Simulation summary

- Ag3SiTe4 in No. 31: SG4 (remark: doubtful: it includes the strain energy of another functional's geometry) formation energy 0.02 eV/atom
- Rh3Zn2Sb in No. 164: hybrid DFT (HSE06) (remark: doubtful: it includes the strain energy of another functional's geometry) formation energy -0.66 eV/atom
- KRbZrCl4Br2 in No. 82: MS2 (remark: doubtful: it includes the strain energy of another functional's geometry) formation energy -2.02 eV/atom
- IrRh2Ni2Al5 in No. 160: PET-OMat-S (machine-learned potential) formation energy -0.86 eV/atom
- SnGeSb4Te8 in Pm: PBEsol+D3 (remark: doubtful: it includes the strain energy of another functional's geometry) formation energy -0.12 eV/atom
- MnAs2F12 in No. 2, 2D sheet, 1 layer: DFT (r2SCAN) (remark: doubtful: it includes the strain energy of another functional's geometry) formation energy -2.41 eV/atom
- MnIr4 in No. 87: DFT-PBEsol (remark: not the ground state) formation energy -0.09 eV/atom
- IrPTe in No. 29: DFT (LDA) (remark: doubtful: it includes the strain energy of another functional's geometry) formation energy -0.47 eV/atom
- Cs4MgAs2 in No. 166: hybrid DFT (HSE06) formation energy -0.46 eV/atom
- Sc4Sb2PS in No. 65: DFT (LDA) (remark: doubtful: it includes the strain energy of another functional's geometry) formation energy -1.30 eV/atom
- AlB2AsPSb in No. 8: revTPSS (remark: doubtful: it includes the strain energy of another functional's geometry) formation energy 0.09 eV/atom
- HfTa5Mo4 in P4/mmm: SevenNet-l3i5 (machine-learned potential) formation energy -0.17 eV/atom
- Fr2As3 in No. 69: PET-MAD-S 1.6 (machine-learned potential) formation energy -0.48 eV/atom
- LaY5Sn3N2 in Imm2: DFT (r2SCAN) formation energy -1.22 eV/atom
- Sr4Zn in No. 87: PET-MAD-S 1.6 (machine-learned potential) formation energy -0.04 eV/atom
- HfZrTi2As2 in No. 63: SCAN+rVV10 formation energy -1.04 eV/atom
- Mg8Bi in No. 139: r²SCAN+D3(BJ) formation energy -0.03 eV/atom
- Zr8C2SO in C2/m: DFT-PBEsol formation energy -1.06 eV/atom
- MgCo2O3 in No. 71: BEEF-vdW (remark: not the ground state; doubtful: it includes the strain energy of another functional's geometry) formation energy -1.34 eV/atom
- Ta5W2CN6 in P3m1: r²SCAN+SOC formation energy -0.85 eV/atom
- Cs3CoH6 in Fm-3m: DFT-PBEsol formation energy -0.27 eV/atom
- CaMg5Pt6 in No. 65: hybrid DFT (HSE06) (remark: doubtful: it includes the strain energy of another functional's geometry) formation energy -0.92 eV/atom
- MgCd3O4 in Pmmm: AM05 formation energy -1.44 eV/atom
- Sc2Se3 in No. 167: SevenNet-l3i5+D3(BJ) (machine-learned potential) formation energy -1.70 eV/atom
- LaYSn2Sb2O12 in No. 157: SevenNet-0 (machine-learned potential) formation energy -2.15 eV/atom
- YNi3AlTl in No. 74: DFT-PBEsol formation energy -0.32 eV/atom
- Cs3H2F in No. 139: WC (remark: doubtful: it includes the strain energy of another functional's geometry) formation energy -1.20 eV/atom
- NbVAs2Te2 in C2/c: DFT (r2SCAN) formation energy -0.45 eV/atom
- Sn2AgAu3In2Bi2 in No. 156: vdW-DF3-opt2 (remark: doubtful: it includes the strain energy of another functional's geometry) formation energy 0.02 eV/atom
- PbGe3SSe3 in Cm: DFT (LDA) formation energy -0.30 eV/atom
- Sb2SeTe2 in P-1: MACE-MPA-0+D3(BJ) (machine-learned potential) formation energy -0.19 eV/atom
- BaScAuSe3 in No. 11: DFT-PBEsol formation energy -1.43 eV/atom